Calculated properties

formula & system & method & remark & relative contribution of the named vibration to the band [%] \\
\hline
α-cristobalite SiO2(101) with 4.9 single silanols per nm² & band of the symmetric Si-O stretch of O bonded to two Si (mixed with the symmetric Si-C stretch of CH3 bonded to Si; rock of CH3 bonded to Si; one mode per cell) at the reacting site after the step O-H* + SiMe2(NMe2)2 → O-SiMe2(NMe2)* + HNMe2, 1.6 nm² cell & r2SCAN+rVV10 & the product may have lower forms; less sure, as it couples to atoms that were held & 23 \\
otherwise H-covered Si(110) & band of the bend of SiH bonded to Si (mixed with the bend of SiH bonded to three Si; one mode per cell) at the reacting site after the step SiH3* → SiH* + H2(g) (at two bonded surface atoms (Si-SiH3 and Si-H)), 1.3 nm² cell & r2SCAN+rVV10 & the product may have lower forms & 56 \\